Computed values

1. hydroxylated α-Al$_{2}$O$_{3}$(0001) surface (15.3 bridging OH nm⁻²), reaction O-H* + O-GaEt2* → (O)2GaEt* + C2H6 (later ligand exchange; following O-H* + GaEt3 → O-GaEt2* + C2H6; the grafted Ga is bonded to one O and one OH of the surface), 1.37 nm² cell: r²SCAN+rVV10 Bader charge of the reacting Ga atom at the transition state 1.63 e, Bader charge of the reacting C atom at the transition state -0.43 e
2. the gas-phase reaction Al(CH3)F2 → AlF + CH3F: r²SCAN-D4//PBE0-D3(BJ) (remark: the same calculation in ωB97M-V missed its lab check on main-group barriers; the program warned about an electronic state) activation enthalpy at 298 K (one step) 420.4 kJ/mol